DFT results

With r2SCAN ΔSCF on r2SCAN+rVV10 geometries, we obtain for a surface Rh atom (bonded to 9 Rh, and to As of the adsorbate; 0.1 Å above the adsorbate-free surface's top heavy atom) beside intact adsorbed AsH3 on clean Rh(111) (coverage 1.01 per nm²) (remark: its lab check passed, but had no case like this; at best metastable, as a reacted form is lower) a core-level Rh 3d5/2 binding energy (from the Fermi level, calibrated to one measured line) of 307.20 eV, a core-level Rh 3d5/2 binding-energy shift (relative to the substrate's own line) of -0.02 eV, an initial-state part of the Rh 3d5/2 shift (relative to the substrate's own line) of -0.26 eV and a final-state (screening) part of the Rh 3d5/2 shift (relative to the substrate's own line) of 0.24 eV.